Calculated properties

Ba2LaNbO6 [#14]
functional: HSE06
computed electronic band gap: 4.6 eV

Ni2FeO3 [Immm]
functional: r2SCAN
computed electronic band gap: 0.6 eV

PbW2O6 [#225]
functional: r2SCAN
computed electronic band gap: 0.0 eV

HfZrO2S2 [P4mm]
functional: HSE06
computed electronic band gap: 1.8 eV

Ga2AlP3 [#51]
functional: HSE06
computed electronic band gap: 1.1 eV

CoIr2SeS3 [#166]
functional: r²SCAN+rVV10
computed electronic band gap: 0.5 eV

mercury sulfide [#15]
functional: r²SCAN+rVV10
computed electronic band gap: 1.7 eV
observed: HgS (cinnabar (alpha), P3121): band gap = 2.1 eV (direct)

CdAl2GeN4 [#31]
functional: HSE06
computed electronic band gap: 3.4 eV

BaCdSnP2 [R-3m]
functional: r²SCANh
computed electronic band gap: 0.6 eV

molybdenum disilicide [#180]
functional: DD-r²SCANH with spin-orbit coupling
computed electronic band gap: 0.2 eV

Cu9Sc5Se12 [#157]
functional: HSE06
computed electronic band gap: 1.0 eV

MnCoNi2 [P4/mmm]
functional: r2SCAN
computed electronic band gap: 0.0 eV

(B3P4H16)(BF4) [#8]
functional: HSE06
computed electronic band gap: 6.9 eV

Ta2W3Si10 [#66]
functional: HSE06
computed electronic band gap: 0.0 eV

Li2CaSn2Te4 [#166]
functional: HSE06
computed electronic band gap: 1.6 eV

SrSe2 [#194]
functional: optB86b-vdW
computed electronic band gap: 1.1 eV